Simulation summary

* hexagonal ZnSiN$_{2}$ (zinc silicon nitride) (P-6m2), at 12 GPa: r2SCAN+D3(BJ) (V − V$_{0}$)/V$_{0}$ -8.049 %
* rhombohedral MgSnO$_{3}$ (magnesium metastannate) (R3m): DFT-PBE formation enthalpy -1.68 eV per atom
* tetragonal GaIn$_{3}$Te$_{4}$ (I422), +3% biaxial strain in the (001) plane: DFT (LDA) average volume per atom 29.8 Å³ per atom
* ScTaO4 (P-4m2): DFT-PBEsol formation enthalpy -3.13 eV per atom